Relaxed structures from a DFT study of interstitial H near the interface of amorphous La2O3 on amorphous HfO2

They can include metastable forms and reference structures, such as a clean host or a free molecule. Learned potentials proposed many of the starting structures, and made any amorphous part.

A periodic cell (HHf40La36O134, charge -1), relaxed in HSE06:
211
Lattice="11 0 0 0 11 0 0 0 24.8596" pbc="T T T"
La 1.976 9.149 0.133
La 1.195 4.654 0.316
O 4.424 6.147 0.304
O 8.281 2.163 0.377
Hf 9.67 7.108 0.372
O 0.574 7.385 0.904
La 7.581 10.524 0.915
O 0.726 10.823 0.886
La 4.383 1.924 1.096
O 0.316 2.994 1.5
La 7.597 4.347 1.489
O 8.825 8.496 1.463
O 5.889 8.579 1.584
O 9.523 5.591 1.712
O 2.891 8.539 2.083
O 6.026 0.593 2.273
O 3.732 3.772 2.358
La 4.034 5.95 2.829
La 0.779 0.775 2.982
O 6.372 5.706 3.046
O 3.27 0.823 3.096
La 4.56 9.77 3.244
O 9.519 0.184 3.446
La 7.675 7.7 3.449
La 0.81 7.959 3.371
O 8.164 3.485 3.565
La 10.625 4.256 3.699
O 1.585 5.862 3.763
La 7.585 1.253 4.007
O 1.004 2.574 4.525
La 3.485 2.733 4.524
O 9.726 7.866 4.465
O 6.559 9.368 4.509
O 1.122 10.014 4.48
O 4.273 4.92 5.005
O 3.83 8.251 5.05
O 5.778 2.26 5.249
La 6.571 4.518 5.305
La 9.885 10.08 5.693
O 7.314 6.657 5.816
O 10.087 4.38 5.87
O 8.411 0.853 6.173
La 2.592 6.378 6.298
La 2.672 10.407 6.277
O 0.679 7.65 6.498
La 9.6 6.571 6.612
La 5.647 8.22 6.601
O 2.863 1.929 6.713
La 0.565 2.612 6.901
O 5.058 10.45 7.159
O 0.575 10.873 7.167
La 6.532 1.232 7.404
O 1.715 4.528 7.607
O 9.133 8.822 7.653
O 4.339 5.885 7.815
O 6.48 3.562 7.897
O 3.047 8.69 7.891
La 3.906 3.53 8.253
La 0.636 8.839 8.538
O 9.598 5.982 8.89
O 5.923 8.181 9.103
O 0.574 2.369 9.318
O 7.448 0.305 9.496
O 4.433 1.436 9.523
La 4.361 9.985 9.47
La 7.729 4.803 9.572
La 8.056 9.02 9.675
La 0.521 4.907 9.885
La 3.874 6.629 9.92
O 1.596 7.095 9.99
O 2.077 10.337 10.018
La 9.755 1.037 10.193
O 2.894 4.224 10.308
O 10.243 9.67 10.354
O 9.252 3.444 10.524
La 2.186 1.434 10.733
O 5.952 4.092 11.094
La 6.085 1.734 11.286
O 3.792 8.458 11.497
O 7.867 5.959 11.752
La 1.309 8.85 11.753
H 4.668 10.802 11.865
O 8.385 1.242 12.096
O 0.105 1.355 12.215
O 4.465 5.925 12.282
O 7.706 9.583 12.316
O 3.82 1.965 12.394
O 0.84 4.696 12.393
O 10.762 7.18 12.4
La 3.105 4.08 12.716
Hf 6.378 5.143 12.787
La 9.638 3.264 12.873
La 8.645 7.702 13.128
O 2.071 10.783 13.159
Hf 4.229 7.709 13.289
O 7.243 3.366 13.371
Hf 8.093 0.038 13.6
O 6.121 0.857 13.576
O 2.229 7.458 13.558
Hf 3.976 0.371 13.734
O 6.226 7.202 13.664
Hf 0.698 6.195 13.821
Hf 0.442 0.59 14.132
O 9.884 9.887 14.135
O 4.405 9.445 14.387
O 9.583 1.503 14.531
O 5.186 4.363 14.453
O 1.283 2.298 14.639
O 10.571 4.584 14.738
Hf 6.29 2.48 14.941
O 2.348 5.046 14.886
O 7.893 5.863 14.88
O 4.255 1.852 15.054
O 10.309 7.253 15.052
O 4.428 7.039 15.443
O 7.667 8.917 15.476
O 7.49 0.734 15.676
Hf 6.51 7.111 15.733
O 2.686 10.828 15.948
Hf 1.107 3.722 15.98
O 8.056 3.283 16.075
Hf 4.103 4.888 16.097
Hf 9.733 8.953 16.082
O 10.968 0.006 16.2
Hf 9.392 5.477 16.173
Hf 3.926 9.122 16.383
O 5.119 10.956 16.558
Hf 9.269 1.43 16.662
O 2.915 3.394 16.807
O 5.446 3.009 16.855
O 0.394 5.655 16.918
Hf 6.837 10.208 17.04
Hf 3.768 1.483 17.111
O 8.766 7.207 17.118
O 10.682 2.88 17.179
O 5.913 5.564 17.187
O 2.227 8.352 17.201
O 5.729 8.419 17.203
O 8.829 10.427 17.46
O 3.335 6.011 17.639
Hf 1.448 10.339 17.577
O 10.856 8.943 17.767
Hf 7.102 3.635 17.86
O 8.73 4.878 18.046
O 1.858 1.364 18.057
O 7.918 1.81 18.222
Hf 1.437 6.61 18.307
O 3.47 10.274 18.302
O 1.435 4.481 19.008
Hf 4.835 6.24 18.956
O 6.257 10.266 18.999
O 4.632 1.665 19.138
O 10.121 1.033 19.16
Hf 0.579 2.606 19.168
Hf 8.895 6.514 19.193
O 8.484 8.495 19.283
Hf 9.858 9.998 19.357
O 6.849 6.51 19.621
O 0.931 10.292 19.606
O 10.862 6.938 19.67
O 4.461 4.551 19.839
O 7.029 3.409 19.868
Hf 4.479 10.776 19.937
O 2.709 6.629 20.09
O 4.785 7.904 20.111
Hf 6.683 8.599 20.179
O 9.944 3.285 20.327
Hf 8.447 1.846 20.361
Hf 5.264 2.823 20.781
Hf 2.435 4.66 20.819
O 8.496 10.744 20.823
O 1.72 2.599 20.855
O 3.168 9.633 21.184
O 9.071 5.846 21.314
O 10.351 9.096 21.28
O 5.741 9.938 21.419
O 0.653 5.188 21.522
Hf 1.239 9.925 21.503
O 6.714 1.677 21.647
O 4.127 1.042 21.659
O 7.567 7.925 21.834
Hf 3.616 7.628 21.86
O 3.738 3.488 22.023
Hf 10.825 7 21.954
Hf 10.113 4.021 22.282
O 6.125 4.225 22.323
O 9.092 2.181 22.429
Hf 7.364 5.926 22.528
O 1.547 8.099 22.452
O 3.003 5.823 22.587
Hf 8.583 9.543 22.556
O 1.094 0.429 22.702
O 5.387 6.668 22.712
Hf 2.488 2.001 22.814
Hf 4.995 10.694 23.129
O 0.641 3.104 23.384
O 8.403 4.378 23.438
O 9.713 8.055 23.396
Hf 7.261 2.556 23.505
Hf 4.513 4.753 23.62
O 10.626 5.726 23.683
O 4.11 8.802 23.668
O 6.693 9.421 23.851
O 9.077 10.711 23.995
O 3.374 0.571 24.132
O 6.061 0.968 24.204
O 3.076 3.375 24.37
O 7.42 6.602 24.473
La 10.476 1.412 24.583
Hf 5.687 7.73 24.666
O 5.862 3.617 24.787

A periodic cell (HHf80La72O268, charge +1), relaxed in HSE06:
421
Lattice="11 11 0 -11 11 0 0 0 24.8596" pbc="T T T"
La -9.026 9.168 0.102
La 1.98 9.173 0.114
La 1.19 4.678 0.299
O 4.432 6.161 0.305
La 1.189 15.682 0.3
O 4.435 17.157 0.298
Hf -1.338 18.116 0.348
Hf -1.323 7.123 0.352
O -2.712 13.183 0.37
O 8.292 13.182 0.364
O 0.586 7.389 0.877
La -3.408 10.537 0.901
La 7.59 10.524 0.905
O -10.27 10.838 0.882
O 0.738 10.849 0.879
O 0.579 18.382 0.858
La -6.601 12.935 1.097
La 4.399 12.935 1.106
O -2.152 8.518 1.447
O 0.325 3.014 1.501
La -3.393 4.354 1.469
O 0.329 14.014 1.5
La -3.399 15.354 1.488
O -2.142 19.507 1.468
O -5.087 8.586 1.563
O 5.914 8.591 1.571
O -1.479 5.619 1.706
O -1.477 16.612 1.705
O -8.111 8.557 2.053
O 2.898 8.569 2.069
O -4.967 11.597 2.267
O 6.04 11.592 2.276
O -7.194 14.761 2.39
O 3.8 14.761 2.396
La 4.05 5.955 2.84
La 4.037 16.962 2.836
O -4.61 5.715 3.049
La -10.206 11.769 2.982
La 0.796 11.79 2.978
O 3.284 11.823 3.149
O -4.611 16.719 3.06
La -6.426 9.765 3.204
La 4.577 9.771 3.232
O -7.723 11.807 3.151
La 0.83 7.951 3.336
La 0.794 18.945 3.301
La -3.281 7.7 3.412
O -1.464 11.194 3.444
La -3.286 18.694 3.442
O -2.832 3.484 3.543
O 9.533 11.18 3.463
O -2.83 14.488 3.559
La -0.35 4.246 3.676
O 1.596 5.852 3.727
La -0.358 15.258 3.687
O 1.594 16.863 3.708
La -3.406 12.255 4.005
La 7.598 12.253 4.007
O 1.029 2.569 4.529
O -1.241 7.852 4.458
O -4.406 9.365 4.491
O 6.591 9.36 4.518
O -9.89 9.977 4.467
O 1.117 10.01 4.477
O 1.015 13.577 4.545
La -7.488 13.74 4.539
O -1.245 18.838 4.489
La 3.493 13.749 4.551
O 4.285 4.938 5.034
O -7.121 8.223 5.004
O 3.863 8.231 5.037
O 4.283 15.947 5.028
La -4.404 4.537 5.232
O -5.191 13.264 5.267
O 5.803 13.284 5.276
La -4.409 15.523 5.283
La -1.094 10.083 5.661
La 9.891 10.059 5.674
O -3.66 6.657 5.805
O -3.67 17.654 5.833
O -0.908 4.355 5.859
O -0.895 15.375 5.866
La -8.314 10.461 6.197
La 2.658 10.451 6.235
O 8.43 11.836 6.177
O -2.546 11.87 6.178
La 2.63 6.377 6.332
La 2.629 17.402 6.337
O 0.703 7.612 6.535
La 5.689 8.249 6.546
La -5.307 8.26 6.496
La -1.367 6.54 6.587
O 0.686 18.577 6.6
O -8.125 12.936 6.743
La -1.389 17.54 6.657
O 2.853 12.936 6.763
La 0.562 2.624 6.9
La 0.53 13.652 6.922
O -5.887 10.478 7.114
O 5.068 10.464 7.139
O -10.396 10.868 7.14
O 0.586 10.842 7.189
La -4.407 12.242 7.419
La 6.562 12.236 7.399
O -1.851 8.807 7.602
O 1.697 4.538 7.66
O 1.725 15.533 7.667
O -1.838 19.797 7.691
O -7.939 8.778 7.808
O 4.318 5.858 7.907
O 3.031 8.736 7.867
O -4.564 14.556 7.92
O 4.314 16.853 7.902
O 6.479 14.52 8.011
La -7.077 14.503 8.285
La 3.942 14.513 8.273
La 0.655 8.819 8.535
La 0.677 19.902 8.524
O -1.406 6.037 8.909
O -1.377 16.79 8.923
O -5.101 8.133 9.082
O 5.914 8.19 9.113
O 0.53 2.361 9.316
La -6.607 10.016 9.352
La 4.32 9.991 9.377
O 0.389 13.428 9.364
O -3.554 11.155 9.513
O 7.448 11.316 9.517
La -3.25 4.8 9.571
La -2.916 8.849 9.556
O -6.478 12.39 9.577
O 4.45 12.372 9.578
La -3.338 15.764 9.573
La 8.046 9.05 9.675
La 0.578 4.917 9.902
La 0.666 15.998 9.866
La 3.965 6.656 9.975
O 1.696 7.097 10.021
O -8.862 10.342 10.032
O 2.032 10.349 10.033
La 4.038 17.681 9.97
O 1.756 18.135 10.007
La -1.328 11.912 10.207
La 9.739 12.039 10.205
O 2.881 4.069 10.363
O -0.831 9.525 10.443
O 2.902 15.025 10.363
O -0.731 20.676 10.373
O -1.774 3.44 10.568
O -2.336 14.061 10.59
La -8.833 12.447 10.719
La 2.096 12.481 10.673
O 5.919 15.111 11.129
O -5.159 15.106 11.167
La -4.761 12.805 11.322
La 6.104 12.799 11.292
O -7.02 8.605 11.592
O 3.905 8.607 11.561
O -3.175 6.015 11.714
La 1.323 19.865 11.75
La 1.327 8.843 11.767
O -3.092 16.861 11.79
O 8.346 12.214 12.123
O 0.099 1.355 12.211
O -2.622 12.016 12.222
O 0.075 12.356 12.217
O 4.433 5.931 12.334
O 7.668 9.551 12.305
O 4.428 16.907 12.333
O -0.218 18.131 12.33
O 0.953 4.656 12.418
O -0.192 7.084 12.373
O -3.602 9.518 12.396
O -7.132 12.676 12.387
O 3.809 12.669 12.366
O 0.908 15.648 12.374
La 3.186 3.955 12.729
H -4.431 9.1 12.659
La 3.141 14.944 12.749
Hf -4.627 5.176 12.815
La -1.429 14.185 12.85
Hf -4.626 16.15 12.84
La -1.363 3.24 12.889
La -2.244 7.627 13.093
La -2.335 18.67 13.086
O -8.964 10.723 13.222
O 2.017 10.702 13.245
Hf -6.809 7.687 13.347
Hf 4.248 7.726 13.322
O 7.215 14.349 13.35
O -3.8 14.287 13.36
O 2.196 18.476 13.55
O -4.762 7.273 13.648
O 2.246 7.48 13.567
Hf 8.038 10.992 13.607
O 6.022 11.795 13.574
O 6.245 7.205 13.663
O -4.974 11.776 13.65
Hf 0.775 6.148 13.825
Hf -2.949 11.011 13.829
Hf 0.702 17.156 13.771
Hf -7.137 11.392 14.001
Hf 3.853 11.39 13.993
Hf 0.404 0.568 14.126
O -1.173 9.859 14.082
O 9.857 9.883 14.123
Hf 0.407 11.576 14.124
O -6.597 9.446 14.418
O 4.412 9.462 14.42
O -1.43 1.506 14.532
O -5.782 15.375 14.483
O 5.216 15.393 14.458
O 1.312 2.265 14.633
O -1.455 12.483 14.579
O 1.318 13.266 14.614
O -0.413 4.572 14.722
O -0.438 15.55 14.689
O -3.09 5.884 14.783
O 2.379 16.026 14.846
O -3.122 16.831 14.845
O 2.386 5.015 14.875
Hf 6.291 13.482 14.943
O -0.68 7.249 15.02
Hf -4.747 13.483 14.979
O -0.711 18.231 15
O -6.821 12.998 15.097
O 4.205 12.998 15.071
O -3.354 9.035 15.408
O 7.647 8.963 15.444
O -6.538 7.059 15.467
O 4.459 7.064 15.465
Hf 6.552 7.127 15.746
Hf -4.439 7.156 15.729
O -3.527 11.809 15.726
O 7.477 11.78 15.656
O -8.286 10.87 15.912
O 2.722 10.888 15.914
Hf 1.123 14.72 15.938
Hf 1.117 3.695 15.967
O -2.938 3.34 16.051
Hf 4.11 4.894 16.123
Hf -1.611 5.472 16.137
Hf -1.276 8.939 16.076
O -2.944 14.324 16.096
Hf 4.127 15.894 16.108
Hf -1.616 16.438 16.139
Hf -1.29 19.924 16.057
O -0.018 0.023 16.187
O -0.02 10.954 16.162
Hf -7.058 9.12 16.414
Hf 3.947 9.113 16.411
O -5.886 11.025 16.501
O 5.118 11.021 16.5
Hf 9.278 12.44 16.65
Hf -1.722 12.465 16.754
O 2.902 14.433 16.843
O 2.894 3.434 16.876
O 0.383 5.665 16.888
O -5.566 14.045 16.886
O 5.455 14.045 16.861
O 0.401 16.656 16.867
O -2.341 7.227 17.017
Hf 6.83 10.259 17.035
O -2.299 18.192 17.047
Hf -4.184 10.268 17.072
O -0.305 13.917 17.149
O -0.317 2.89 17.166
O -5.066 5.594 17.18
O 2.222 8.382 17.177
O -5.238 8.466 17.196
O 5.75 8.456 17.211
Hf -7.242 12.532 17.186
Hf 3.77 12.532 17.164
O -5.077 16.581 17.202
O 2.229 19.377 17.184
O -2.18 10.425 17.43
O 8.828 10.447 17.422
O 3.34 6.045 17.632
Hf -9.56 10.344 17.555
Hf 1.446 10.344 17.558
O 3.345 17.035 17.624
O -0.159 19.944 17.729
O -0.156 8.93 17.754
Hf -3.907 14.688 17.88
Hf 7.118 14.666 17.857
O -2.25 4.914 18.029
O 1.854 12.375 18.035
O -2.245 15.889 18.047
O -9.154 12.372 18.053
O -3.144 12.819 18.227
O 7.919 12.831 18.194
Hf 1.426 6.591 18.305
O -7.516 10.315 18.271
O 3.48 10.305 18.27
Hf 1.429 17.587 18.293
O 1.419 4.513 19.008
Hf -6.17 6.245 18.961
Hf 4.828 6.257 18.971
O -4.753 10.301 19.007
O 6.247 10.309 18.985
O -0.899 12.055 18.999
O 1.427 15.507 18.999
O -6.38 12.684 19.15
O 4.62 12.685 19.137
O -0.881 1.041 19.152
Hf 0.567 2.629 19.17
Hf -2.115 6.521 19.208
O -2.529 8.502 19.242
O 8.471 8.506 19.223
Hf 0.591 13.631 19.154
Hf -2.115 17.526 19.187
Hf -1.152 10.012 19.325
Hf 9.851 10.003 19.331
O -4.158 6.513 19.631
O -10.072 10.285 19.569
O 0.911 10.333 19.579
O -4.157 17.521 19.618
O -0.143 17.948 19.638
O -0.146 6.944 19.65
O 4.456 4.557 19.835
O 4.455 15.552 19.831
Hf 4.47 10.789 19.941
O -3.964 14.44 19.881
O 7.033 14.418 19.859
Hf -6.534 10.788 19.954
O 2.719 6.638 20.083
O -6.221 7.93 20.085
O 4.786 7.934 20.099
O 2.72 17.631 20.077
Hf -4.324 8.608 20.169
Hf 6.685 8.627 20.157
O -1.064 3.3 20.31
O -1.042 14.259 20.314
Hf -2.569 12.862 20.358
Hf 8.442 12.85 20.354
O 1.717 2.616 20.843
Hf 2.434 4.676 20.826
O 8.479 10.739 20.793
O -2.477 10.777 20.794
O 1.728 13.61 20.832
Hf -5.737 13.847 20.798
Hf 5.266 13.841 20.788
Hf 2.437 15.673 20.824
O -0.654 9.103 21.247
O -7.842 9.644 21.161
O 3.152 9.644 21.15
O -1.934 5.863 21.285
O -1.933 16.853 21.283
O -0.656 20.106 21.251
O -5.259 9.951 21.411
O 5.735 9.955 21.405
O 0.648 5.204 21.513
Hf -9.772 9.936 21.479
Hf 1.229 9.94 21.481
O 0.645 16.2 21.499
O -4.284 12.686 21.638
O 6.713 12.682 21.64
O -6.871 12.054 21.66
O 4.127 12.054 21.653
Hf -7.388 7.639 21.849
O -3.426 7.944 21.812
O 7.572 7.94 21.802
Hf -0.175 7.017 21.944
Hf 3.615 7.647 21.855
Hf -0.18 18.012 21.936
O -7.27 14.5 22.028
O 3.734 14.498 22.025
Hf -0.887 4.029 22.27
Hf -0.887 15.03 22.271
O -4.884 15.236 22.319
O 6.119 15.234 22.311
O -1.905 2.185 22.408
O 1.543 8.118 22.434
O -1.912 13.196 22.417
O 1.542 19.113 22.426
Hf -3.642 5.937 22.507
Hf -2.41 9.563 22.543
Hf 8.579 9.558 22.543
Hf -3.64 16.941 22.507
O 3.001 5.84 22.584
O 2.999 16.835 22.582
O -5.615 6.683 22.691
O 5.386 6.683 22.702
O -9.901 11.434 22.688
O 1.098 11.437 22.689
Hf -8.514 13.01 22.819
Hf 2.491 13.01 22.817
Hf -5.997 10.708 23.13
Hf 5.005 10.713 23.125
O 0.641 3.117 23.373
O -2.6 4.387 23.409
O -1.28 8.083 23.379
O 0.645 14.118 23.368
O -2.6 15.395 23.416
O -1.29 19.068 23.373
Hf -3.734 13.571 23.503
Hf 7.266 13.563 23.496
Hf 4.511 4.766 23.627
Hf 4.512 15.761 23.623
O -0.389 5.742 23.665
O -6.888 8.816 23.651
O 4.113 8.822 23.653
O -0.383 16.735 23.657
O -4.299 9.436 23.834
O 6.701 9.432 23.833
O -1.919 10.735 23.975
O 9.082 10.723 23.982
O -7.621 11.584 24.129
O 3.382 11.588 24.126
O -4.933 11.982 24.203
O 6.072 11.977 24.206
O 3.075 3.391 24.379
O -3.575 6.617 24.448
O 3.078 14.391 24.379
O -3.573 17.623 24.453
La -0.519 1.422 24.58
Hf -5.308 7.74 24.647
La -0.517 12.429 24.581
Hf 5.69 7.742 24.654
O -5.134 14.628 24.783
O 5.868 14.624 24.776
